Simulation summary

Task: estimate the DFT-LDA result for vacancy-compensated Ti-doped GaN in the layered hexagonal phase, kept flat, with 12.5% Ti and 4.17% vacancies per cation site (no applied stress, one SQS realization with cell contents Ga40Ti6N48) (remark: not checked against measurements).
Answer: relative energy with respect to the wurtzite phase 323.7 meV per formula unit

Task: estimate the HSE06 on r²SCAN+rVV10 geometries result for zincblende GaN with 50% Lu cation substitution (no applied stress, one SQS realization with cell contents Ga24Lu24N48) (remark: not checked against measurements).
Answer: relative energy with respect to the wurtzite phase 114.8 meV per formula unit

Task: estimate the DFT-LDA result for B1-phase GaN with In occupying 16.7% of cation sites (no applied stress, one SQS realization with cell contents Ga40In8N48) (remark: the same calculation in r2SCAN+rVV10 missed its lab check).
Answer: relative energy with respect to the wurtzite phase 818.9 meV per formula unit

Task: estimate the r2SCAN meta-GGA result for B1-phase Al0.75Sc0.25N with Gd occupying 8.33% of cation sites (no applied stress, one SQS realization with cell contents Al32Sc12Gd4N48) (remark: the same calculation in r2SCAN+rVV10 missed its lab check).
Answer: relative energy with respect to the wurtzite phase 264.0 meV per formula unit